Computed values

With r²SCAN, we obtain for Cs2MgBr4 in Pnma, No. 62 a ν (strongest Raman line) of 166 1/cm, a scattering efficiency S of the strongest band at Raman shifts above 50 cm⁻¹ of 49.5 10⁻⁹ per cm and steradian, a Raman efficiency summed over all non-longitudinal modes above 50 cm⁻¹ of 100.7 10⁻⁹ per cm and steradian, a strongest-peak-to-total Raman area ratio A_peak/A_total of 49 % and an ω_max(Γ) without LO-TO splitting of 330 1/cm.
Calculations on NaPdCd2 in Cmcm with r²SCAN yield a formation energy from the elements of -0.26 eV/atom.
Calculations on Ra4ZrSe6 in R-3c with r2SCAN+rVV10 yield a volume per atom of 33.8 Å3/atom.
With PBEsol, we obtain for TiWO4 in C2/m, No. 12 a net magnetic moment μ of 0.00 Bohr magnetons per atom.
With r2SCAN with spin-orbit coupling, we obtain for CH3NH3SnBr3 in Pm, No. 6 a r²SCAN single-axis weight of the spin polarisation at the bottom of the conduction band of 100 %, a r2SCAN spin splitting at the conduction band minimum of 55 meV, a spin-orbit split-off energy Δ_SO of the conduction band in r2SCAN of 0.457 eV, a fraction of the valence-band-edge spin texture along a single axis (r2SCAN) of 78 % and a r2SCAN spin splitting at the valence band maximum of 18 meV.
With optB88-vdW, we obtain for KRhGe in P4/nmm, No. 129 a formation energy from the elements of -0.46 eV/atom.
Calculations on Li3Al2 in R-3m, No. 166 with r2SCAN+rVV10 yield a volume per atom of 16.1 Å3/atom.
With r2SCAN+rVV10, we obtain for KI2O5F in Pc a formation energy from the elements of -0.92 eV/atom.
In experiments on LiGaTe2 (I-42d), the band gap is 2.31 eV (chalcopyrite). Calculations on chalcopyrite lithium gallium ditelluride with r2SCAN+rVV10 yield a computed energy gap of 2.02 eV.
Calculations on tellurium pentoxide in P21, No. 4 with r²SCAN yield an effective hole mass m_h* along the direction of largest mass of 8.71 m_0, a smallest direct gap between the top two valence bands near the band edge of 0.53 eV and a minimum energy separation to the next conduction band for states near the CBM of 2.07 eV.
With PBEsol, we obtain for LiCaGa in Pnma, No. 62 a volume per atom of 22.0 Å3/atom.
With r2SCAN+rVV10, averaged at 300 K, we obtain for K2Pd3Te4 in Fmmm an average hole effective mass of 0.64 m_0.
Calculations on rubidium niobate in C2/m, No. 12 with r²SCAN yield a volumetric mass density of 4.51 g/cm³, a decomposition energy (negative if stable) of 15 meV/atom and a crystal binding energy relative to isolated atoms of 5.85 eV/atom.
With PBE, we obtain for PtCdIn in P4/nmm a volume per atom of 22.6 Å3/atom.
With r²SCAN, we obtain for TlBiTe2 in R-3m a m*_DOS,e of 0.15 m_0, a lightest-direction m_e* (r2SCAN) of 0.13 m_0, a r²SCAN conduction-band effective mass in the heavy-mass direction of 0.27 m_0, a vertical energy gap from the conduction band edge to the next band up of 0.62 eV, a density of states effective mass of holes m_dh of 0.47 m_0 and a lowest hole effective mass in any crystal direction of 0.16 m_0.
With G0W0 with spin-orbit coupling, we obtain for sodium iodate in R3c, No. 161 a computed energy gap of 4.90 eV.